Calculated properties

Compound, Space group, Case, Functional, Remark, Result
2H-barium cobaltite, P6_3/mmc, "double counting: following, kelvin: 600", PBEsol+DMFT at 600 K, -, magnetic-ion contribution to the states at the poorer edge of that gap 0.00 %
orthorhombic dinickel boride (Ni2B), Cmce, -, r2SCAN, -, rigidity modulus 50.7 GPa; Young modulus 143 GPa
(001)-oriented monoclinic CuMn3F8 surface, C2/m, alternate slab termination, r²SCAN+U, may be polar, E_surf 0.5 J/m2
cubic lutetium pyrogermanate, -, -, r2SCAN, -, density ρ 8.47 g/cm³; E_compound − E_competing phases -47 meV per atom; atomisation energy per atom 6.09 eV/atom